DFT results

Crystal, Symmetry, System, Method, Result
Sc3Ru3BP2, P-62m, "copper-for-ruthenium substitution (Cu_Ru), 11.1% Cu-doped", PBEsol+DMFT, max. long-lived d moment (PM state) 0.230 μB; largest instantaneous d-shell magnetic moment 1.492 μB
Mo3VSe7Te, P3m1, "antimony-for-selenium substitution (Sb_Se) (site 7 of 7), 3.57% Sb-doped", PBEsol+DMFT, max. long-lived d moment (PM state) 0.705 μB; largest instantaneous d-shell magnetic moment 1.924 μB
ScRhGe(010), Pnma, 6.2 Å thick film, PBEsol+DMFT, max. long-lived d moment (PM state) 0.048 μB; largest instantaneous d-shell magnetic moment 1.180 μB
TiCoP, Pnma, -, PBEsol+DMFT, max. long-lived d moment (PM state) 0.061 μB; largest instantaneous d-shell magnetic moment 1.613 μB; m*/m_band 1.247
Mn2ZnGa, P4/mmm, "neutral interstitial boron atom (B_i), 32-atom host supercell", PBEsol+DMFT, max. long-lived d moment (PM state) 3.032 μB; largest instantaneous d-shell magnetic moment 3.292 μB
Ni5Al3, Cmmm, "arsenic-for-aluminum substitution (As_Al) (next to 4 Al and 8 Ni), on 1 of 12 sublattice sites", PBEsol+DMFT, max. long-lived d moment (PM state) 0.078 μB; largest instantaneous d-shell magnetic moment 0.984 μB
Mn2AlSi, P4/mmm, "(110) surface, 6.1 Å film", PBEsol+DMFT, max. long-lived d moment (PM state) 2.719 μB; largest instantaneous d-shell magnetic moment 3.075 μB
Fe3Co4Al, P4/mmm, "gallium-for-aluminum substitution (Ga_Al), on 1 of 4 sublattice sites", PBEsol+DMFT, max. long-lived d moment (PM state) 2.529 μB; largest instantaneous d-shell magnetic moment 2.756 μB
CuInCr4S8, F-43m, -, PBEsol+DMFT, max. long-lived d moment (PM state) 3.142 μB; largest instantaneous d-shell magnetic moment 3.345 μB
Sr2FeNiO6, Fm-3m, -, PBEsol+DMFT, max. long-lived d moment (PM state) 3.229 μB; largest instantaneous d-shell magnetic moment 3.449 μB
CrAlF6(11-20), R-3, 9.9 Å thick film, PBEsol+DMFT, max. long-lived d moment (PM state) 2.942 μB; largest instantaneous d-shell magnetic moment 3.021 μB
Nb3Rh, Pm-3n, -, PBEsol+DMFT, max. long-lived d moment (PM state) 0.089 μB; largest instantaneous d-shell magnetic moment 1.732 μB